Computed values

| formula | symmetry | case | theory | result |
|---|---|---|---|---|
| (100)-oriented ThAu2Si2 surface | I4/mmm | slab thickness = 8.6 Å | MS0 | density of electronic states g(E) within roughly 0.2 eV on either side of the Fermi level 0.463 states/eV per atom |
| Ti3TaNb2Ru6 | P-3m1 | (10-10) surface, 7.6 Å film | HSE06 | density of electronic states g(E) within roughly 0.2 eV on either side of the Fermi level 0.521 states/eV per atom |
| MgZr2As2 | P4/mbm | (100) surface, 14.6 Å film | PBEsol | density of electronic states g(E) within roughly 0.2 eV on either side of the Fermi level 0.784 states/eV per atom |
| Ta3Ru2Al | P4/mmm | - | LDA | density of electronic states g(E) within roughly 0.2 eV on either side of the Fermi level 0.710 states/eV per atom |
| (010)-oriented Pd5Te surface | C2/m | slab thickness = 11.9 Å | r2SCAN+SOC | density of electronic states g(E) within roughly 0.2 eV on either side of the Fermi level 0.598 states/eV per atom |
| LaYPt2 | Amm2 | - | r2SCAN+D3(BJ)-ATM | density of electronic states g(E) within roughly 0.2 eV on either side of the Fermi level 0.646 states/eV per atom; ⟨vF⟩ 4.929 10⁵ m/s |
| Ag2RhCl6 | R-3 | nanosheet, 1L | HSE06+D3(BJ) | density of electronic states g(E) within roughly 0.2 eV on either side of the Fermi level 1.125 states/eV per atom |
| Sc6As2S | C2/m | (110) surface, 14.1 Å film | HSE06 | density of electronic states g(E) within roughly 0.2 eV on either side of the Fermi level 0.742 states/eV per atom |